{"formula": "Li2Si2O5 (LS2)", "sg": "Ccc2", "xc": "PBEsol", "distance from silicon to the furthest atom in its first coordination sphere [Å]": 1.666}
{"formula": "HfNbSi4Ti2", "sg": "Pmmm", "case": "under 10 GPa", "xc": "r2SCAN", "distance from silicon to the furthest atom in its first coordination sphere [Å]": 2.921, "relative volume change [%]": -6.502}